hydroxylated (1̄11) face of monoclinic-phase HfO₂ bearing 2.3 terminal and 2.3 bridging OH groups per square nanometer, surface Hf atom (bonded to 6 O, and to Br of the adsorbate; 2.0 Å below the adsorbate-free surface's top heavy atom) beside reacted HBr (split into Br (on Hf) and H (on O)), adsorbate coverage of 0.76 per nm² | r²SCAN ΔSCF on r²SCAN+rVV10 geometries (remark: its lab check passed, but had no case like this; its calibration, in a metal, may not carry over; other products may be lower; less sure for a transition metal in a compound) | Hf 4f7/2 XPS binding energy referred to the vacuum level of the surface before adsorption and calibrated to a single measured peak: 21.48 eV